First-principles data

## NaMgBO3 in C2/c, Ge-on-B substitution (GeB), 25% Ge doping
PBE results
net spin moment of the cell: 1.004 μB
largest spin moment on one atom: 0.249 μB

## Hf2ZrS5Se in P3m1, I-on-Se substitution (ISe), 1/4 substitution
LDA results
remark: doubtful
net spin moment of the cell: 0.002 μB
largest spin moment on one atom: 0.000 μB

## Al4HfTiO10 in Amm2, N substituting for O (next to 2 Al and 2 Hf), 5% N
revTPSS results
net spin moment of the cell: 1 μB
largest spin moment on one atom: 0.483 μB

## Cd3SSeTe in P3m1, In-on-Cd substitution (InCd) (site 6 of 6), 1/18 substitution
PBEsol results
remark: doubtful: the moment doesn't fit the electron count, so bands are partly filled on this k-mesh
net spin moment of the cell: 0.627 μB
largest spin moment on one atom: 0.125 μB